{"formula": "trigonal Cu2SrTe2", "sg": "P-3m1", "xc": "BEEF-vdW", "hole mass (harmonic mean over directions) [m_e]": 0.209}
{"formula": "NaLiSe", "sg": "P4/nmm", "xc": "mTASK", "remark": "doubtful", "hole mass (harmonic mean over directions) [m_e]": 0.861}